DFT results

Mg2Sc2Pt3 (R-3m)
functional: r²SCAN
theoretical band gap: 0.0 eV

SnGe11 (Pmm2), neutral Sn(Ge) (site 5 of 7), 24-atom cell
functional: r2SCAN+rVV10
density of states within about 0.4 eV of the Fermi level: 0.030 states/eV per atom

K4H3F (I4/mmm)
functional: PBEsol
bulk modulus: 18 GPa

barium stannate (11-20) surface (R-3), 11.4 Å film
functional: rMS-RPBEl
remark: doubtful: it includes the strain energy of another functional's geometry
surface energy: 0.5 J/m²

tin ditelluride (R-3m)
functional: SCAN+rVV10
theoretical band gap: 0.0 eV

In2Al (001) surface (C2/c), 6.7 Å film
functional: HSE06
density of states within about 0.2 eV of the Fermi level: 0.346 states/eV per atom

H2NiC2N4 (Pnnm), Ga(Ni), 1 in 4
functional: HSE06
remark: doubtful
theoretical widest gap near the Fermi level: 1.069 eV

Nb4O5 (P42/nmc), F(O) (site 1 of 2), 1 in 20
functional: HSE06
substitution energy: -0.2 eV

MnFe2Co2Ni7 (P4/mmm), Pt substituting for Co, 1 in 8
functional: r²SCAN
density of states within about 0.4 eV of the Fermi level: 0.572 states/eV per atom
spin polarisation near the Fermi level: -47.75 %
net spin moment of the cell: 69.22 μB
largest spin moment on one atom: 3.571 μB

InB3P4 (P-4m2)
functional: r²SCAN
density of states within about 0.4 eV of the Fermi level: 0.064 states/eV per atom

Sc2AgAuSn2S8 (Imm2)
functional: PBEsol
density: 4.898 g/cm³
mean distance to the nearest neighbour: 2.478 Å
lattice constant a: 7.460 Å
lattice constant b: 7.575 Å
lattice constant c: 10.66 Å
mean distance from Ag to its 4 nearest neighbours: 2.457 Å

Hf3NbCN2 (I4mm)
functional: r2SCAN+SOC
density of states within about 0.4 eV of the Fermi level: 0.400 states/eV per atom

KCdFCl2 (P21/m)
functional: PBEsol+D3
electron effective mass: 0.50 electron masses

lithium hexafluorotitanate (P-31m)
functional: HSEsol
theoretical band gap: 6.8 eV

MgV2O4 (I41/amd), Au(V), 1 in 8
functional: PBEsol
density of states within about 0.4 eV of the Fermi level: 0.566 states/eV per atom
spin polarisation near the Fermi level: -4.22 %
net spin moment of the cell: 0.391 μB
largest spin moment on one atom: 1.292 μB

InGa2PAs2 (Cm), S substituting for As (next to 3 Ga and 1 In), 1 in 12
functional: r²SCAN
theoretical widest gap near the Fermi level: 0.779 eV
theoretical gap between filled and empty levels: 0.000 eV

Co (P6/mmm), (0001) surface, 11.2 Å film
functional: LDA
magnetic moment: 1.6 μB per atom

Pd4Ga3Ge (R3), neutral V(Pd) (next to 5 Ga, 2 Ge and 6 Pd), 32-atom cell
functional: HISS
density of states within about 0.4 eV of the Fermi level: 0.174 states/eV per atom

Pd8AuSn6 (10-11) surface (R-3), 12.4 Å film
functional: HSE12s
remark: doubtful: it includes the strain energy of another functional's geometry
surface energy: 1.1 J/m²

Fe2NiAs (100) surface (I-4), 9.1 Å film
functional: r²SCAN
work function: 4.3 eV

ordered HfSe1.75Te0.25 (P3m1), neutral Te(i), 36-atom cell
functional: r2SCAN+D3(BJ)
largest shift of a host atom: 0.799 Å

RuRh2Pt6 (C2/m), neutral V(Ru), 36-atom cell
functional: PBEsol
density of states within about 0.4 eV of the Fermi level: 1.427 states/eV per atom

Zr3IrN (Cmcm)
functional: r²SCAN
density of states within about 0.4 eV of the Fermi level: 0.544 states/eV per atom

CaMg4Sn3 (P4/mmm), Cd(Mg), 6.25% Cd
functional: AM05
density of states within about 0.4 eV of the Fermi level: 0.273 states/eV per atom